With MACE-MPA-0 (machine-learned potential), we obtain for PtNi2CuAl4 (space group P4mm) an elastic stiffness constant C44 of 90.54 GPa, a Poisson's ratio ν_H in the Hill approximation of 0.367, a longitudinal wave speed c_L in a polycrystal of 5.478 km/s, a v_t (polycrystal) of 2.513 km/s and an elastic-constant Debye temperature T_D of 359.7 K.
With PET-OMAD-S (machine-learned potential), we obtain for ordered Hf0.5Zr1.5C (space group P-3m1) an elastic stiffness constant C44 of 5.66 GPa and a Poisson's ratio ν_H in the Hill approximation of 0.371.
With MACE-MPA-0 (machine-learned potential), we obtain for Sc2TiB6 (space group P6/mmm) an elastic stiffness constant C44 of 171.5 GPa, a Poisson's ratio ν_H in the Hill approximation of 0.143, a longitudinal wave speed c_L in a polycrystal of 10.80 km/s, a v_t (polycrystal) of 6.971 km/s and an elastic-constant Debye temperature T_D of 1073 K.
Calculations on SrAg2SeTe (space group P3m1) with MACE-MPA-0 (machine-learned potential) yield an elastic stiffness constant C44 of 6.79 GPa, a Poisson's ratio ν_H in the Hill approximation of 0.365, a longitudinal wave speed c_L in a polycrystal of 3.045 km/s, a v_t (polycrystal) of 1.404 km/s and an elastic-constant Debye temperature T_D of 155.9 K.
With MACE-MPA-0 (machine-learned potential), we obtain for BaMgBiH (space group P4/nmm) an elastic stiffness constant C44 of 28.52 GPa, a Poisson's ratio ν_H in the Hill approximation of 0.230, a longitudinal wave speed c_L in a polycrystal of 3.008 km/s, a v_t (polycrystal) of 1.780 km/s and an elastic-constant Debye temperature T_D of 196.4 K.
With SevenNet-l3i5 (machine-learned potential), we obtain for ordered Ba2Si0.5Ge0.5 (space group R-3m) an elastic stiffness constant C44 of 11.66 GPa, a Poisson's ratio ν_H in the Hill approximation of 0.352, a longitudinal wave speed c_L in a polycrystal of 2.764 km/s, a v_t (polycrystal) of 1.319 km/s and an elastic-constant Debye temperature T_D of 124.9 K.
With SevenNet-l3i5 (machine-learned potential), we obtain for Cr8Ru5 (space group R-3m) an elastic stiffness constant C44 of 46.45 GPa, a Poisson's ratio ν_H in the Hill approximation of 0.380, a longitudinal wave speed c_L in a polycrystal of 5.814 km/s, a v_t (polycrystal) of 2.558 km/s and an elastic-constant Debye temperature T_D of 365.9 K.
Calculations on Ru4FeIr4 (space group I4/mmm) with PET-OMat-S (machine-learned potential) yield an elastic stiffness constant C44 of 255.5 GPa, a Poisson's ratio ν_H in the Hill approximation of 0.128, a longitudinal wave speed c_L in a polycrystal of 5.396 km/s, a v_t (polycrystal) of 3.524 km/s and an elastic-constant Debye temperature T_D of 479.7 K.